Computed values

gaseous tert-butylamine (tBuNH2), C atom (bonded to N and 3 C), isolated molecule by r²SCAN on r²SCAN+rVV10 geometries -> Bader effective charge of carbon in the ground state 0.42 e, atoms-in-molecules (AIM) charge on C with the core vacancy present and its charge counted -0.70 e
reaction Al(N(CH₃)₂)F₂* → AlF₂* + N(CH₃)₂* on Al/Rh-terminated RhAl(110) by rev-vdW-DF2 (remark: this method puts whole depositions too far uphill) -> reaction energy for separately adsorbed reactants and products 0.41 eV